Computed values

Within PW6B95-D3(BJ)//ωB97X-D3(BJ), the ligand redistribution Ga(C₂H₅)₃(g) + Ga(CH₃)₃(g) → Ga(C₂H₅)₂(CH₃)(g) + Ga(C₂H₅)(CH₃)₂(g) (remark: not checked against measurements) is found to have a reaction enthalpy at 298 K of -0.5 kJ/mol.
the gas-phase ligand exchange Sc(C2H5)Cl2 + Zn(C2H5)2 → Sc(C2H5)2Cl + Zn(C2H5)Cl was studied in PBE0-D3(BJ)//ωB97X-D3(BJ) (remark: not checked against measurements), where its reaction enthalpy at 298 K equals 60.8 kJ/mol.
the gas-phase ligand exchange Co(tmeda)Cl2 + Al(C2H5)3 → Co(tmeda)(C2H5)Cl + Al(C2H5)2Cl (tmeda: tetramethylethylenediamine) was studied in PBE0-D3(BJ)//ωB97X-D3(BJ) (remark: not checked against measurements), where its reaction enthalpy at 298 K equals 26.3 kJ/mol.
Within PW6B95-D3(BJ)//ωB97X-D3(BJ), the homogeneous gas reaction in which RhCl(CO)₂ oxidatively adds HF to afford RhHClF(CO)₂ (remark: the same calculation in ωB97M-V missed its lab check on transition metals' reaction enthalpies) is found to have a reaction enthalpy at 298 K of 34.9 kJ/mol.
Within PW6B95-D3(BJ)//ωB97X-D3(BJ), the homogeneous gas reaction in which Pt(CH₃)₂ oxidatively adds H₂S to afford PtH(CH₃)₂(SH) (remark: the same calculation in ωB97M-V missed its lab check on transition metals' reaction enthalpies; a species has a lower, rearranged form; the path may end in a higher isomer of the product) is found to have a reaction enthalpy at 298 K of -56.3 kJ/mol.
WOF₄ + CH₃SH → WO(CH₃S)F₃ + HF (gas-phase protonolysis) was studied in ωB97M-V//ωB97X-D3(BJ) (remark: this method missed its lab check on transition metals' reaction enthalpies), where its reaction enthalpy at 298 K equals 55.4 kJ/mol, its Gibbs energy of reaction at 100 °C and 1 bar equals 59.2 kJ/mol, its Gibbs energy of reaction at 200 °C and 1 bar equals 60.3 kJ/mol, its Gibbs energy of reaction at 300 °C and 1 bar equals 61.3 kJ/mol and its Gibbs energy of reaction at 400 °C and 1 bar equals 62.3 kJ/mol.
Within r2SCAN-D4//ωB97X-D3(BJ), the ligand redistribution TaH(CH₃)₂Cl₂(g) + SiH₄(g) → TaH₂(CH₃)Cl₂(g) + SiH₃CH₃(g) (remark: not checked against measurements) is found to have a reaction enthalpy at 298 K of 10.2 kJ/mol.
the homogeneous gas reaction in which RhCl₃ oxidatively adds N₂H₄ to afford Rh(NH₂)₂Cl₃ was studied in PBE0-D3(BJ)//ωB97X-D3(BJ) (remark: the same calculation in ωB97M-V missed its lab check on transition metals' reaction enthalpies; a ground state's spin is unsure), where its reaction enthalpy at 298 K equals -154.9 kJ/mol.
Within PW6B95-D3(BJ)//ωB97X-D3(BJ), the gas-phase protolysis Ta((CH3)3CN)(N(CH3)2)3 + (CH3)3CNH2 → Ta((CH3)3CNH)((CH3)3CN)(N(CH3)2)2 + HN(CH3)2 (remark: the same calculation in ωB97M-V missed its lab check on transition metals' reaction enthalpies) is found to have a reaction enthalpy at 298 K of -2.8 kJ/mol.
Within r2SCAN-D4//ωB97X-D3(BJ), the gas-phase ligand exchange Ga(C2H5)3 + In(CH3)3 → Ga(C2H5)2(CH3) + In(C2H5)(CH3)2 (remark: not checked against measurements) is found to have a reaction enthalpy at 298 K of 0.6 kJ/mol.
the gas-phase ligand exchange Al(CH3)2Cl + Al(N(CH3)2)3 → Al(N(CH3)2)(CH3)2 + Al(N(CH3)2)2Cl was studied in ωB97M-V//ωB97X-D3(BJ) (remark: not checked against measurements), where its reaction enthalpy at 298 K equals -7.1 kJ/mol, its Gibbs energy of reaction at 100 °C and 1 bar equals -9.5 kJ/mol, its Gibbs energy of reaction at 200 °C and 1 bar equals -10.2 kJ/mol, its Gibbs energy of reaction at 300 °C and 1 bar equals -11.1 kJ/mol and its Gibbs energy of reaction at 400 °C and 1 bar equals -11.9 kJ/mol.
Within CCSD(T)//ωB97X-D3(BJ), Sn(OH)₃Cl + H₂O → Sn(OH)₄ + HCl (gas-phase protonolysis) is found to have a reaction enthalpy at 298 K of 53.2 kJ/mol.
Within r2SCAN-D4//ωB97X-D3(BJ), the reaction in which gaseous InCl₃ and Al(N(CH₃)₂)3 swap ligands to produce gaseous In(N(CH₃)₂)Cl₂ and Al(N(CH₃)₂)2Cl (remark: not checked against measurements) is found to have a reaction enthalpy at 298 K of 4.6 kJ/mol.
NbCl₅ + Si₂Cl₆ → Nb(SiCl₃)Cl₄ + SiCl₄ (silylation, gas phase) was studied in ωB97M-V//ωB97X-D3(BJ) (remark: not checked against measurements), where its reaction enthalpy at 298 K equals -5.5 kJ/mol, its Gibbs energy of reaction at 100 °C and 1 bar equals -4.7 kJ/mol, its Gibbs energy of reaction at 200 °C and 1 bar equals -5.0 kJ/mol, its Gibbs energy of reaction at 300 °C and 1 bar equals -5.3 kJ/mol and its Gibbs energy of reaction at 400 °C and 1 bar equals -5.8 kJ/mol.
SiHCl₂F + HF → SiCl₂F₂ + H₂ (gas-phase protonolysis) was studied in CCSD(T)//ωB97X-D3(BJ), where its reaction enthalpy at 298 K equals -132.2 kJ/mol.
the gas-phase reaction MoOF4 + Si(NH2)4 → Mo(NHSi(NH2)3)(OH)F4 (second reactant: a molecular model of an amino group; surface modeled: silicon nitride) was studied in PBE0-D3(BJ)//ωB97X-D3(BJ) (remark: not checked against measurements; the new group bends back onto the metal, which a surface may not allow; a species has a lower, rearranged form), where its reaction enthalpy at 298 K equals 33.0 kJ/mol.
Within ωB97M-V//ωB97X-D3(BJ), Pt(CH₂CHCH₂)₂ + HBr → Pt(CH₂CHCH₂)Br + CH₃CHCH₂ (gas-phase protonolysis) (remark: this method missed its lab check on transition metals' reaction enthalpies) is found to have a reaction enthalpy at 298 K of -37.7 kJ/mol, a Gibbs energy of reaction at 100 °C and 1 bar of -57.3 kJ/mol, a Gibbs energy of reaction at 200 °C and 1 bar of -61.8 kJ/mol, a Gibbs energy of reaction at 300 °C and 1 bar of -66.0 kJ/mol and a Gibbs energy of reaction at 400 °C and 1 bar of -70.0 kJ/mol.
Within CCSD(T)//ωB97X-D3(BJ), the ligand redistribution NbH₃F₂(g) + SiH₄(g) → NbH₄F(g) + SiH₃F(g) (remark: not checked against measurements) is found to have a reaction enthalpy at 298 K of 107.1 kJ/mol.
the protolysis reaction RuCl₄(g) + HN(CH₃)₂(g) → Ru(N(CH₃)₂)Cl₃(g) + HCl(g) was studied in ωB97M-V//ωB97X-D3(BJ) (remark: this method missed its lab check on transition metals' reaction enthalpies; a ground state's spin is unsure), where its reaction enthalpy at 298 K equals -45.3 kJ/mol, its Gibbs energy of reaction at 100 °C and 1 bar equals -40.8 kJ/mol, its Gibbs energy of reaction at 200 °C and 1 bar equals -39.9 kJ/mol, its Gibbs energy of reaction at 300 °C and 1 bar equals -39.2 kJ/mol and its Gibbs energy of reaction at 400 °C and 1 bar equals -38.6 kJ/mol.
Within ωB97M-V//ωB97X-D3(BJ), the ligand redistribution HfI₄(g) + Ga(CH₃)₃(g) → Hf(CH₃)I₃(g) + Ga(CH₃)₂I(g) (remark: not checked against measurements) is found to have a reaction enthalpy at 298 K of 10.9 kJ/mol, a Gibbs energy of reaction at 100 °C and 1 bar of 0.8 kJ/mol, a Gibbs energy of reaction at 200 °C and 1 bar of -2.8 kJ/mol, a Gibbs energy of reaction at 300 °C and 1 bar of -6.6 kJ/mol and a Gibbs energy of reaction at 400 °C and 1 bar of -10.5 kJ/mol.
the gas-phase addition of CH₃OH onto W((CH₃)₃CN)2(N(CH₃)₂)2, yielding the adduct W((CH₃)₃CNH)((CH₃)₃CN)(N(CH₃)₂)2(CH₃O) was studied in PBE0-D3(BJ)//ωB97X-D3(BJ) (remark: not checked against measurements), where its reaction enthalpy at 298 K equals -52.6 kJ/mol.
Within r2SCAN-D4//ωB97X-D3(BJ), the gas-phase abstraction Ru(EtCp)2 + F → Ru(cyclo[C(CHCH3)CHCHCHCH])(EtCp) + HF (remark: the same calculation in ωB97M-V missed its lab check on transition metals' reaction enthalpies) is found to have a reaction enthalpy at 298 K of -203.8 kJ/mol.
the gas-phase ligand exchange MoH2Cp2 + SiCl4 → MoHCp2Cl + SiHCl3 was studied in PBE0-D3(BJ)//ωB97X-D3(BJ) (remark: not checked against measurements), where its reaction enthalpy at 298 K equals 27.2 kJ/mol.
Within ωB97M-V//ωB97X-D3(BJ), NiClI + HI → NiI₂ + HCl (gas-phase protonolysis) (remark: this method missed its lab check on transition metals' reaction enthalpies) is found to have a reaction enthalpy at 298 K of -16.7 kJ/mol, a Gibbs energy of reaction at 100 °C and 1 bar of -13.8 kJ/mol, a Gibbs energy of reaction at 200 °C and 1 bar of -12.9 kJ/mol, a Gibbs energy of reaction at 300 °C and 1 bar of -12.0 kJ/mol and a Gibbs energy of reaction at 400 °C and 1 bar of -11.1 kJ/mol.